| Crystal | Space group | System | Method | Remark | Isotropic hyperfine parameter a(⁶⁹Ga) [MHz] | Axial hyperfine coupling constant b of ⁶⁹Ga (with A∥ = a + 2b) [MHz] |
|---|---|---|---|---|---|---|
| wurtzite GaN | P6_3mc | oxygen interstitial (O_i), charge -1, spin 1/2, about Cs symmetry, nucleus: Ga with 4 N at 1.83 to 1.97 Å, 1.83 Å from the atom with the most spin | r2SCAN on HSE06 geometries | this charge is never the stable one; the isotropic part lacks core polarization; in a test radical the isotropic part was over 25% off the all-electron value | -92.7 | 3.42 |
| InGaZnO4 | P2/m | vacancy of Ga, Ga and Zn ordered in rows, charge 0, spin 1/2, about C1 symmetry, nucleus: Ga with 4 O at 1.78 to 1.89 Å, 4.01 Å from the atom with the most spin | PBEsol on HSE06 geometries | the state is in doubt; the isotropic part lacks core polarization | -6.42 | 0.43 |
| beta-Ga2O3 | - | carbon–hydrogen complex (C_O–H_i), charge 0, spin 1/2, on the O site with 3 Ga at a mean 1.91 Å, about Cs symmetry, nucleus: Ga with 3 O at 1.84 to 1.88 Å and 1 C at 1.91 Å, 1.91 Å from the atom with the most spin | HSE06 hybrid DFT | this charge is never the stable one; the isotropic part lacks core polarization | -147 | 3.31 |